DFT results

WC-type MoP | DFT-r2SCAN | plasma energy in r2SCAN 5.51 eV | resistivity at 300 K of a square wire 8 nm wide in r2SCAN 17.2 μΩ cm | phonon-limited resistivity at 77 K by Ziman's formula in r2SCAN 0.96 μΩ cm | rise of the phonon-limited resistivity with temperature at 300 K 0.41 % per K | Drude lifetime of the electrons at 300 K in r2SCAN 14.5 fs | ratio of the highest to the lowest resistivity by direction in r2SCAN 1.38
fluorite-type ScH2 [Fm-3m] | DFT-r2SCAN | plasma energy in r2SCAN 4.84 eV | resistivity at 300 K of a square wire 8 nm wide in r2SCAN 24.0 μΩ cm | phonon-limited resistivity at 77 K by Ziman's formula in r2SCAN 1.08 μΩ cm | rise of the phonon-limited resistivity with temperature at 300 K in r2SCAN 0.44 % per K | Drude lifetime of the electrons at 300 K in r2SCAN 14.2 fs | ratio of the highest to the lowest resistivity by direction in r2SCAN 1
RhNiAs [No. 129] | DFT-r2SCAN | plasma energy in r2SCAN 3.31 eV | resistivity at 300 K of a square wire 8 nm wide in r2SCAN 51.0 μΩ cm | phonon-limited resistivity at 77 K by Ziman's formula in r2SCAN 2.27 μΩ cm | rise of the phonon-limited resistivity with temperature at 300 K in r2SCAN 0.36 % per K | Drude lifetime of the electrons at 300 K in r2SCAN 33.8 fs | ratio of the highest to the lowest resistivity by direction 1.29
Ga2La [No. 191] | DFT-r2SCAN | plasma energy in r2SCAN 3.84 eV | resistivity at 300 K of a square wire 8 nm wide in r2SCAN 62.4 μΩ cm | phonon-limited resistivity at 77 K by Ziman's formula in r2SCAN 11.33 μΩ cm | rise of the phonon-limited resistivity with temperature at 300 K in r2SCAN 0.34 % per K | Drude lifetime of the electrons at 300 K in r2SCAN 6.2 fs | ratio of the highest to the lowest resistivity by direction 2.09
RbRuAs [P4/nmm] | DFT-r2SCAN | plasma energy in r2SCAN 2.38 eV | resistivity at 300 K of a square wire 8 nm wide in r2SCAN 50.2 μΩ cm | phonon-limited resistivity at 77 K by Ziman's formula in r2SCAN 5.55 μΩ cm | rise of the phonon-limited resistivity with temperature at 300 K in r2SCAN 0.36 % per K | Drude lifetime of the electrons at 300 K in r2SCAN 24.8 fs | ratio of the highest to the lowest resistivity by direction in r2SCAN 3.6
PdLi3H3 [No. 129] | DFT-r2SCAN | plasma energy in r2SCAN 2.62 eV | resistivity at 300 K of a square wire 8 nm wide in r2SCAN 30.4 μΩ cm | phonon-limited resistivity at 77 K by Ziman's formula in r2SCAN 0.99 μΩ cm | rise of the phonon-limited resistivity with temperature at 300 K in r2SCAN 0.59 % per K | Drude lifetime of the electrons at 300 K in r2SCAN 47.0 fs | ratio of the highest to the lowest resistivity by direction 869.41
AlIrMgLi [No. 166] | DFT-r2SCAN | plasma energy in r2SCAN 5.79 eV | resistivity at 300 K of a square wire 8 nm wide in r2SCAN 18.7 μΩ cm | phonon-limited resistivity at 77 K by Ziman's formula in r2SCAN 1.34 μΩ cm | rise of the phonon-limited resistivity with temperature at 300 K in r2SCAN 0.38 % per K | Drude lifetime of the electrons at 300 K in r2SCAN 16.1 fs | ratio of the highest to the lowest resistivity by direction in r2SCAN 1.92
NiHoP2 [No. 119] | DFT-r2SCAN | plasma energy in r2SCAN 4.57 eV | resistivity at 300 K of a square wire 8 nm wide in r2SCAN 34.5 μΩ cm | phonon-limited resistivity at 77 K by Ziman's formula in r2SCAN 2.44 μΩ cm | rise of the phonon-limited resistivity with temperature at 300 K 0.384 % per K | Drude lifetime of the electrons at 300 K in r2SCAN 11.3 fs | ratio of the highest to the lowest resistivity by direction in r2SCAN 1.08
Sc2PBr2 [No. 164] | DFT-r2SCAN | plasma energy in r2SCAN 3.18 eV | resistivity at 300 K of a square wire 8 nm wide in r2SCAN 32.6 μΩ cm | phonon-limited resistivity at 77 K by Ziman's formula in r2SCAN 3.17 μΩ cm | rise of the phonon-limited resistivity with temperature at 300 K in r2SCAN 0.39 % per K | Drude lifetime of the electrons at 300 K in r2SCAN 17.4 fs | ratio of the highest to the lowest resistivity by direction 86.88
Ti2CSb [No. 194] | DFT-r2SCAN | plasma energy in r2SCAN 4.89 eV | resistivity at 300 K of a square wire 8 nm wide in r2SCAN 31.0 μΩ cm | phonon-limited resistivity at 77 K by Ziman's formula in r2SCAN 3.70 μΩ cm | rise of the phonon-limited resistivity with temperature at 300 K in r2SCAN 0.393 % per K | Drude lifetime of the electrons at 300 K in r2SCAN 7.5 fs | ratio of the highest to the lowest resistivity by direction 2.07
Cu3Au-type InPt3 | DFT-r2SCAN | plasma energy in r2SCAN 5.00 eV | resistivity at 300 K of a square wire 8 nm wide in r2SCAN 34.3 μΩ cm | phonon-limited resistivity at 77 K by Ziman's formula in r2SCAN 4.38 μΩ cm | rise of the phonon-limited resistivity with temperature at 300 K in r2SCAN 0.34 % per K | Drude lifetime of the electrons at 300 K 9.3 fs | ratio of the highest to the lowest resistivity by direction in r2SCAN 1
Heusler ScPd2Sn [Fm-3m] | DFT-r2SCAN | plasma energy in r2SCAN 4.53 eV | resistivity at 300 K of a square wire 8 nm wide in r2SCAN 64.3 μΩ cm | phonon-limited resistivity at 77 K by Ziman's formula in r2SCAN 10.73 μΩ cm | rise of the phonon-limited resistivity with temperature at 300 K in r2SCAN 0.34 % per K | Drude lifetime of the electrons at 300 K in r2SCAN 5.0 fs | ratio of the highest to the lowest resistivity by direction in r2SCAN 1
Zr2ZnAl3 [R-3m] | DFT-r2SCAN | plasma energy in r2SCAN 2.75 eV | resistivity at 300 K of a square wire 8 nm wide in r2SCAN 44.9 μΩ cm | phonon-limited resistivity at 77 K by Ziman's formula in r2SCAN 2.53 μΩ cm | rise of the phonon-limited resistivity with temperature at 300 K in r2SCAN 0.38 % per K | Drude lifetime of the electrons at 300 K in r2SCAN 29.6 fs | ratio of the highest to the lowest resistivity by direction in r2SCAN 1.07
Ga2Ru2YB [No. 123] | DFT-r2SCAN | plasma energy in r2SCAN 3.36 eV | resistivity at 300 K of a square wire 8 nm wide in r2SCAN 46.0 μΩ cm | phonon-limited resistivity at 77 K by Ziman's formula in r2SCAN 4.02 μΩ cm | rise of the phonon-limited resistivity with temperature at 300 K in r2SCAN 0.366 % per K | Drude lifetime of the electrons at 300 K in r2SCAN 17.1 fs | ratio of the highest to the lowest resistivity by direction 1.00
Ti2SiAsTe2 [P-4m2] | DFT-r2SCAN | plasma energy in r2SCAN 3.33 eV | resistivity at 300 K of a square wire 8 nm wide in r2SCAN 26.0 μΩ cm | phonon-limited resistivity at 77 K by Ziman's formula in r2SCAN 2.15 μΩ cm | rise of the phonon-limited resistivity with temperature at 300 K in r2SCAN 0.39 % per K | Drude lifetime of the electrons at 300 K in r2SCAN 23.1 fs | ratio of the highest to the lowest resistivity by direction 28.21
AcSi3 [No. 194] | DFT-r2SCAN | plasma energy in r2SCAN 6.01 eV | resistivity at 300 K of a square wire 8 nm wide in r2SCAN 14.5 μΩ cm | phonon-limited resistivity at 77 K by Ziman's formula in r2SCAN 3.42 μΩ cm | rise of the phonon-limited resistivity with temperature at 300 K in r2SCAN 0.372 % per K | Drude lifetime of the electrons at 300 K in r2SCAN 5.7 fs | ratio of the highest to the lowest resistivity by direction in r2SCAN 4.42
LiAl5 [Cmmm] | DFT-r2SCAN | plasma energy in r2SCAN 9.44 eV | resistivity at 300 K of a square wire 8 nm wide in r2SCAN 12.9 μΩ cm | phonon-limited resistivity at 77 K by Ziman's formula in r2SCAN 0.53 μΩ cm | rise of the phonon-limited resistivity with temperature at 300 K in r2SCAN 0.396 % per K | Drude lifetime of the electrons at 300 K in r2SCAN 10.0 fs | ratio of the highest to the lowest resistivity by direction 1.25
OsTc2Ta2Zr [No. 51] | DFT-r2SCAN | plasma energy in r2SCAN 4.76 eV | resistivity at 300 K of a square wire 8 nm wide in r2SCAN 20.0 μΩ cm | phonon-limited resistivity at 77 K by Ziman's formula in r2SCAN 0.63 μΩ cm | rise of the phonon-limited resistivity with temperature at 300 K in r2SCAN 0.375 % per K | Drude lifetime of the electrons at 300 K in r2SCAN 43.5 fs | ratio of the highest to the lowest resistivity by direction in r2SCAN 1.75
NaAlSi [P4/nmm] | DFT-r2SCAN | plasma energy in r2SCAN 1.62 eV | phonon-limited resistivity at 77 K by Ziman's formula in r2SCAN 18.04 μΩ cm | rise of the phonon-limited resistivity with temperature at 300 K in r2SCAN 0.38 % per K | Drude lifetime of the electrons at 300 K in r2SCAN 13.4 fs | ratio of the highest to the lowest resistivity by direction 31.46 | phonon-limited resistivity at 300 K along the best direction 94.05 μΩ cm
NiCaSiN [No. 129] | DFT-r2SCAN | plasma energy in r2SCAN 3.48 eV | resistivity at 300 K of a square wire 8 nm wide in r2SCAN 33.8 μΩ cm | phonon-limited resistivity at 77 K by Ziman's formula in r2SCAN 2.27 μΩ cm | rise of the phonon-limited resistivity with temperature at 300 K in r2SCAN 0.42 % per K | Drude lifetime of the electrons at 300 K in r2SCAN 15.1 fs | ratio of the highest to the lowest resistivity by direction in r2SCAN 2.24